Calculated properties

With DFT-PBEsol, we obtain for Ga₂AlAs₃ (0 1 0) in Imm2, no. 44 (12.1 Å thick) an ionization potential of 5.1 eV.